the reaction SiF(CH3)3* → Si(CH3)3* + F* on Ir(111)
functional: harmonic transition-state theory on RPBE//rev-vdW-DF2
remark: the reactant is unbound in this method, so this means little
log10 of the forward rate coefficient in s⁻¹ at 200 °C: -5.9
log10 of the forward rate coefficient in s⁻¹ at 300 °C: -2.8
log10 of the forward rate coefficient in s⁻¹ at 400 °C: -0.6

the reaction CH3C(CH2)(CH3)NH2* → CH3C(CH2)2NH2* + H* on Mo/N-terminated β-Mo2N(001)
functional: harmonic transition-state theory on optB88-vdW//rev-vdW-DF2
remark: the same calculation in rev-vdW-DF2 missed its lab check on barriers
log10 of the forward rate coefficient in s⁻¹ at 200 °C: 6.2
log10 of the forward rate coefficient in s⁻¹ at 300 °C: 7.3
log10 of the forward rate coefficient in s⁻¹ at 400 °C: 8.1
log10 of the reverse reaction rate per site in s⁻¹ at unit coverages and 300 °C: 4.0